Computed values

When MoCl5 adsorbed on a full inhibitor layer of hexafluoroacetylacetone (enol) (bound by Hhfac + OH* → C5HO2F6* + H2O; 2.7 per nm²) on amorphous Al2O3 with 7.2 OH per nm² (1.11 nm² cell, gas at 10 Pa) is calculated with transition-state theory on HSE06-D3(BJ)//r²SCAN+rVV10 (remark: not checked against measurements; one patch of a glass that a learned potential made; the slab has a lower form; with estimated vibrations), the common logarithm of the fraction of sites occupied by the intact molecule at equilibrium at 400 °C, disregarding reactions is -10.1.
We ran transition-state theory on HSE06-D3(BJ)//r²SCAN+rVV10 on RuO4 adsorbed on methylated amorphous SiO₂ with 2.8 × 10¹⁴ Si-CH₃/cm² and 1.4 × 10¹⁴ OH/cm² (SiOCH model) (1.45 nm² cell, gas at 10 Pa) (remark: not checked against measurements; a lower, reacted state exists; one patch of a glass that a learned potential made; the slab may have a lower form) and found that its common logarithm of the fraction of sites occupied by the intact molecule at equilibrium at 250 °C, disregarding reactions is -5.5.
We ran transition-state theory on HSE06-D3(BJ)//r²SCAN+rVV10 on MoCl5 adsorbed on a full inhibitor layer of pivalic acid (bound by tBuCOOH + NH2* → C5H9O2* + NH3; 3.4 per nm²), less one molecule per cell, on amorphous Si3N4 with 4.3 NH2 and 4.3 NH per nm² (1.16 nm² cell, gas at 10 Pa) (remark: not checked against measurements; one patch of a glass that a learned potential made; the slab has a lower form; with estimated vibrations) and found that its common logarithm of the fraction of sites occupied by the intact molecule at equilibrium at 400 °C, disregarding reactions is -6.4.
When tetrakis(dimethylamido)hafnium adsorbed on a full inhibitor layer of benzotriazole (bound by benzotriazole → C6H4N3* + ½ H2; 4.7 per nm²), less one molecule per cell, on bare (111) face of copper (1.48 nm² cell, gas at 10 Pa) is calculated with transition-state theory on optB88-vdW//r²SCAN+rVV10 (remark: not checked against measurements; with estimated vibrations), the common logarithm of the fraction of sites occupied by the intact molecule at equilibrium at 250 °C, disregarding reactions is -7.5.
We ran transition-state theory on rev-vdW-DF2//r²SCAN+rVV10 on MoCl5 adsorbed on a full inhibitor layer of 3-hexyne (bound by hexyne → C6H9* + ½ H2; 3.2 per nm²) on bare Ru(0001) (1.57 nm² cell, gas at 10 Pa) (remark: not checked against measurements; each molecule is taken to wait as the bound ion; the adsorbed precursor is ionized, so this holds only at about one per cell; with estimated vibrations) and found that its common logarithm of the fraction of sites occupied by the intact molecule at equilibrium at 400 °C, disregarding reactions is -4.2.
We ran transition-state theory on rev-vdW-DF2//r²SCAN+rVV10 on tricarbonyl(1,3-cyclohexadiene)ruthenium adsorbed on amorphous TiO₂ surface bearing 4.1 OH groups per nm² (1.46 nm² cell, gas at 10 Pa) (remark: not checked against measurements; one patch of a glass that a learned potential made) and found that its common logarithm of the fraction of sites occupied by the intact molecule at equilibrium at 250 °C, disregarding reactions is -7.2.
We ran transition-state theory on r²SCAN+rVV10 on methoxytrimethylsilane adsorbed on bare (110) face of molybdenum (1.12 nm² cell, gas at 10 Pa) and found that its common logarithm of the fraction of sites occupied by the intact molecule at equilibrium at 250 °C, disregarding reactions is -4.1.
When MoO2Cl2 adsorbed on a full inhibitor layer of ethanol (bound by EtOH + OH* → C2H5O* + H2O; 5.9 per nm²) on amorphous HfO₂ surface bearing 6.7 OH groups per nm² (1.19 nm² cell, gas at 10 Pa) is calculated with transition-state theory on HSE06-D3(BJ)//r²SCAN+rVV10 (remark: not checked against measurements; one patch of a glass that a learned potential made; with estimated vibrations), the common logarithm of the fraction of sites occupied by the intact molecule at equilibrium at 400 °C, disregarding reactions is -7.9.
When tetrakis(tert-butoxo)hafnium adsorbed on a full inhibitor layer of acetylacetone (enol) (bound by Hacac → C5H7O2* + ½ H2; 2.7 per nm²) on bare (110) face of tungsten (1.48 nm² cell, gas at 10 Pa) is calculated with transition-state theory on optB88-vdW//r²SCAN+rVV10 (remark: not checked against measurements; with estimated vibrations), the common logarithm of the fraction of sites occupied by the intact molecule at equilibrium at 250 °C, disregarding reactions is -7.0.
We ran transition-state theory on r²SCAN+rVV10 on Mo(C6H6)2 adsorbed on a full inhibitor layer of aniline (bound by aniline → C6H6N* + ½ H2; 4.5 per nm²), less one molecule per cell, on bare TiN(100) (1.78 nm² cell, gas at 10 Pa) (remark: not checked against measurements; a structure isn't fully relaxed; with estimated vibrations) and found that its common logarithm of the fraction of sites occupied by the intact molecule at equilibrium at 250 °C, disregarding reactions is -5.2.